Calculated properties

We ran r2SCAN on Rb$_{2}$Zn$_{3}$SiP$_{4}$ [C222] and found that its minimum Si–P interatomic distance is 2.30 Å, its minimum Zn–P interatomic distance is 2.42 Å and its minimum Rb–P interatomic distance is 3.49 Å.

When K$_{2}$HgBr$_{2}$Cl$_{2}$ [Pbam] is calculated with r2SCAN+rVV10, the minimum Hg–Cl interatomic distance is 2.57 Å, the minimum Hg–Br interatomic distance is 2.92 Å and the minimum K–Cl interatomic distance is 3.11 Å.

We ran r2SCAN on V$_{6}$NiIr$_{5}$ [P2/m] and found that its minimum V–Ir interatomic distance is 2.59 Å and its minimum V–Ni interatomic distance is 2.64 Å.

We ran r2SCAN on ErAl$_{2}$Ge$_{2}$ [P-3m1] and found that its minimum Al–Ge interatomic distance is 2.53 Å and its minimum Er–Ge interatomic distance is 2.96 Å.